Computed values

Task: estimate the rev-vdW-DF2 on r²SCAN+rVV10 geometries result for the reaction Si-O + HBr → Si-Br + H-O of one molecule with one Si-O bond in standard-density a-SiO2 network prepared by the bond-switch technique (lowest found in a search over such bonds) (remark: barely checked against measurements; the glass is a bond-switching model; probably about 0.2 eV too low, to judge by coupled cluster on molecules; the attacked bond doesn't fully break).
Answer: E_TS (vs. free gas + empty glass) 0.68 eV

Task: estimate the r²SCAN on r²SCAN+rVV10 geometries result for the reaction Si-C + H2S → Si-SH + H-C of one molecule with one Si-C bond in Si42C10O64 model of amorphous silicon oxycarbide containing 9 at.% carbon and no hydrogen (at one 1.88 Å bond picked as typical, with the attacked Si bonded to 2 O and 2 C, and the leaving C to 4 Si at angles of 87°, 109° and 139° to the bond) (remark: barely checked against measurements; the glass is a bond-switching model; probably about 0.2 eV too low, to judge by coupled cluster on molecules).
Answer: E_TS (vs. free gas + empty glass) 2.18 eV and activation energy relative to the molecule's lowest-energy state next to the bond 2.34 eV

Q: What does rev-vdW-DF2 on r²SCAN+rVV10 geometries give for the reaction Ca-O + H2 → Ca-H + H-O of one molecule with one Ca-O bond in a-CaMgSi2O6 (at one 2.47 Å bond picked as typical, with the attacked Ca bonded to 5 O, and the leaving O to 1 Si, 2 Mg and 1 Ca at angles of 92°, 97° and 117° to the bond) (remark: barely checked against measurements; a learned potential made the glass; other bonds change too; probably about 0.2 eV too low, to judge by coupled cluster on molecules; the search is unsure in glasses with a metal; includes a lasting rearrangement of the glass)?
A: The E_TS (vs. free gas + empty glass) is 2.69 eV.

Q: What does PBE0-D3(BJ) on r²SCAN+rVV10 geometries give for the reaction Si-O + H2 → Si-H + H-O of one molecule with one Si-O bond in amorphous MgSiO3 (at one 1.56 Å bond picked for a low transition state, with the attacked Si bonded to 4 O, and the leaving O to 1 Si and 1 Mg at an angle of 144° to the bond) (remark: barely checked against measurements; a learned potential made the glass; probably about 0.2 eV too low, to judge by coupled cluster on molecules; the search is unsure in glasses with a metal; the attacked bond doesn't fully break)?
A: The E_TS (vs. free gas + empty glass) is 1.56 eV.